{"compound": "GeSi2N4", "space_group": "I-42d", "system": "neutral silicon-on-germanium antisite (SiGe), relative to the pure elements, supercell of 28 atoms", "method": "DFT-PBEsol", "remark": "doubtful: it includes the strain energy of another functional's geometry", "defect formation energy [eV]": -2.16}
{"compound": "NbWMo2S8", "space_group": "Pmm2", "system": "neutral S vacancy (site 4 of 4), 24-atom cell, from the pure elements", "method": "r²SCAN+rVV10", "remark": "doubtful: it includes the strain energy of another functional's geometry", "defect formation energy [eV]": 3.19}
{"compound": "GaIn3N4", "space_group": "Pm", "system": "neutral nitrogen vacancy defect (VN) (site 3 of 8), relative to the pure elements, supercell of 32 atoms", "method": "PBE+D3(BJ)", "remark": "doubtful: it includes the strain energy of another functional's geometry", "defect formation energy [eV]": 2.22}
{"compound": "Ta2Se", "space_group": "P4/nmm", "system": "neutral selenium vacancy defect (VSe), Ta-rich environment, 24 atoms per supercell", "method": "PET-OMat-S (machine-learned potential)", "remark": "doubtful: it includes the strain energy of another functional's geometry", "defect formation energy [eV]": 1.11}